| compound | symmetry | method | energy of formation [eV/atom] |
|---|---|---|---|
| GeSi₂O₂ | No. 1 | r2SCAN meta-GGA | -1.75 |